With r²SCAN, we obtain for LaO2 (lanthanum oxide) in C2/m a Debye temperature derived from elastic moduli of 397.6 K. With PBEsol, we obtain for intermetallic Rh5Sn in Cmmm a Debye temperature derived from elastic moduli of 407.7 K. Calculations on Sn5Ge4Si3 in Cm with PET-OMat-S (machine-learned potential) yield a Debye temperature derived from elastic moduli of 268.3 K. With PET-OMAD-S (machine-learned potential), we obtain for In4AlAs2P3 in Imm2 a Debye temperature derived from elastic moduli of 283.8 K. With PBE0, we obtain for Cs2Ga2As2O in C2/m a Debye temperature derived from elastic moduli of 216.8 K. With PBEsol, we obtain for Y2W2S9 in P-1 a Debye temperature derived from elastic moduli of 266.9 K. Calculations on ZrTaW2Si2 (zirconium tantalum tungsten silicide) in Fmm2 with PBEsol yield a Debye temperature derived from elastic moduli of 404.9 K. With PBEsol, we obtain for intermetallic Au3Zn in P-6m2 a Debye temperature derived from elastic moduli of 171.4 K. With LDA, we obtain for Li2BaCaP2 (lithium barium calcium phosphide) in P-3m1 a Debye temperature derived from elastic moduli of 403.8 K. Calculations on Nb4InGa in C2/m with r²SCAN yield a Debye temperature derived from elastic moduli of 324.9 K. Calculations on LaAg3AuIn in R3m with MACE-MPA-0 (machine-learned potential) yield a Debye temperature derived from elastic moduli of 175.0 K. Calculations on Pb3SnTe4 (lead tin telluride) in C2/m with PBEsol yield a Debye temperature derived from elastic moduli of 194.8 K. With PBEsol, we obtain for SrPbSe2 in P4/mmm a Debye temperature derived from elastic moduli of 220.8 K. With r²SCAN, we obtain for intermetallic V5Pt in Cmmm a Debye temperature derived from elastic moduli of 401.1 K. Calculations on intermetallic NbCo2Cu in P4/mmm with PBEsol yield a Debye temperature derived from elastic moduli of 496.2 K. With PBEsol, we obtain for CsAgTe (cesium silver telluride) in P-6m2 a Debye temperature derived from elastic moduli of 161.0 K.